First-principles data

r2SCAN meta-GGA run on Cu solute at the Σ5(310)[001] STGB in fcc Rh, X_Rh substitutional at the GB, distance to GB plane 2.9 Å, one X atom per 0.91 nm² (remark: this method missed its lab check) finished: segregation energy from a substitutional site in bulk Rh (negative if bound) = -0.11 eV